Calculated properties

Crystal & Symmetry & System & Functional & Remark & Result & measured \\
\hline
Cs$_2$OsZnC$_6$N$_6$ & Fm$\bar{3}$m & - & r²SCAN & - & mean atomic volume 18.7 Å³ per atom & - \\
TiNb$_2$Al$_9$ & Fmmm & at 2.5 gigapascals & optPBE-vdW & - & density of states within about 0.4 eV of the Fermi energy 0.287 states/eV per atom & - \\
TaPd & P4/nmm & - & EAM (force field) & doubtful: it relaxed to a cell whose proportions differ from the given one's by over 8% & mean atomic volume 17.1 Å³ per atom & - \\
SrCa2S3 & P-3m1 & - & HSE06+BSE & - & n at 589 nm including e–h interaction 2.376 & - \\
CoPtCu & Imm2 & - & HSE & - & density of states within about 0.2 eV of the Fermi energy 0.263 states/eV per atom; spin polarization around the Fermi energy -15.01 %; highest spin magnetic moment among all atomic sites 2.462 μ_B & - \\
Sr2Al7GaS14 & P1 & - & CAM-B3LYP & - & theoretical electronic band gap 6.56 eV & - \\
CaLaNi & I4mm & - & r²SCAN & - & mean atomic volume 27.8 Å³ per atom & - \\
NbPtAl$_2$ & P4/mmm & +0.75% strain applied along the [001] axis & HISS & - & density of states within about 0.2 eV of the Fermi energy 0.344 states/eV per atom; mean carrier speed at the Fermi energy 5.535 10⁵ m/s & - \\
TiTa$_2$Si$_6$ & C222 & - & LDA & - & density of states within about 0.2 eV of the Fermi energy 0.244 states/eV per atom & - \\
CuS & F-43m & - & PBEsol+DMFT & - & largest lasting magnetic moment of any d shell in the paramagnetic regime 0.030 μ_B; instantaneous d-shell moment (maximum over sites) 0.556 μ_B; quasiparticle mass enhancement 1/Z 1.039 & - \\
Ag$_4$InSn$_3$Sb$_4$ & Pm & - & SG4 & - & mean atomic volume 22.9 Å³ per atom & - \\
MgZn$_3$Te$_3$Se & Amm2 & - & optB88-vdW & - & ΔH$_f$ -0.60 eV/atom & - \\
MgCdZnTeSe$_2$ & Pm & - & GGA-PBEsol & - & compression modulus 49 GPa & - \\
Zn$_2$SeTe & P3m1 & at 2 gigapascals & HSE & - & relative change in volume ΔV/V$_0$ -3.421 % & - \\
K4Na2AsP & P-6m2 & - & HSE & without LO-TO splitting & ω$_{max}$(Γ) 170 cm^-1 & - \\
Mg$_2$ZnO$_3$ & Cc & - & G0W0+BSE & - & n at 589 nm including e–h interaction 1.784 & - \\
NiSn$_4$ & I4/mmm & under biaxial strain of +2.4% in the (001) plane, other dimensions fixed & r²SCAN & - & lowest optical-branch frequency at the BZ center (negative for an imaginary mode) 20.34 cm^-1 & - \\
ZrSiO$_4$ & P6$_3$mc & - & SCAN & doubtful: it includes the strain energy of another functional's geometry & ΔH$_f$ -3.28 eV/atom & ZrSiO4 (phase not stated): formation enthalpy -484 kcal/mol, or -3.5 eV/atom (298 K) \\
GdNiAs & P6$_3$/mmc & - & SevenNet-0 (machine-learned potential) & without LO-TO splitting & ω$_{max}$(Γ) 248 cm^-1 & - \\
Mg4Se3Te & Cm & +1% uniaxial strain along [010], other dimensions held & GGA-PBEsol & - & static relative permittivity 7.7 & - \\
CrAuSe4 & P2/m & - & r²SCAN & - & theoretical electronic band gap 0.17 eV & - \\
IrNiSn$_4$ & P4/mmm & - & HISS & - & density of states within about 0.2 eV of the Fermi energy 0.233 states/eV per atom & - \\
α-Zr & - & strained +1.5% in shear between [11$\bar{2}$0] and [0001] & r²SCAN & - & e-ph coupling constant 0.544; mean free path of electrons at 300 K 3.817 nm & unstrained Zr (P63/mmc): electron–phonon coupling constant 0.41 (empirical value) \\
Mg$_2$HfTaN$_4$ & P2/m & - & r²SCAN & - & ρ 8.957 g/cm3; mean distance to the closest neighbouring atom 2.179 Å; unit-cell parameter a 5.400 Å; length of lattice vector b 3.108 Å; c-axis lattice parameter 5.429 Å; conventional unit cell angle β 109.2 deg & - \\